{"formula": "Sc-Zn-Sn compound ScZnSn", "sg": "P63/mmc", "xc": "PBEsol + SOC", "plasma energy ħω_p along a [eV]": 2.6, "Drude plasma energy ħω_p in the c direction [eV]": 2.6}
{"formula": "La2Ru3RhGe4 (lanthanum ruthenium rhodium germanide)", "sg": "P-4m2", "xc": "r²SCAN", "Drude plasma frequency [eV]": 3.7, "rms Fermi velocity √⟨v_F²⟩ [×10⁶ m/s]": 0.49, "D(E_F) including both spins [per eV per atom]": 0.40, "electron-phonon interaction constant λ_el-ph": 0.28, "transport e-ph coupling strength (λ_tr)": 0.29, "phonon energy at which the cumulative transport electron-phonon coupling reaches half its total [meV]": 13}
{"formula": "BaPtGe3", "sg": "I4mm", "xc": "PBEsol + SOC", "plasma energy ħω_p along a [eV]": 4.6, "Drude plasma energy ħω_p in the c direction [eV]": 3.9}
{"formula": "Ca-Cu-Al compound CaCu4Al", "sg": "Cmmm", "xc": "r²SCAN", "Drude plasma frequency [eV]": 6.9, "rms Fermi velocity √⟨v_F²⟩ [×10⁶ m/s]": 0.78, "Allen–Dynes logarithmically averaged phonon energy [meV]": 16, "λ-weighted rms phonon frequency √⟨ω²⟩ [meV]": 20, "Eliashberg function moment 2∫ω α²F(ω) dω [meV²]": 140, "energy below which phonons contribute 50% of the EPC constant λ [meV]": 16}